DFT results

We ran r2SCAN+rVV10 on originally adsorbate-free amorphous HfO2 following oxygen-to-chlorine exchange (7.5 O removed per nm², 2 Cl added per O removed) (1.20 nm² cell) (remark: a rebuilt layer, which a real surface needn't reach; one patch of a glass that a learned potential made; the slab may be too thin) and found that its mean Bader charge (added Cl bonded to 2 Hf) is -0.66 e and its mean Cl-Hf bond length (added Cl bonded to 2 Hf) is 2.575 Å.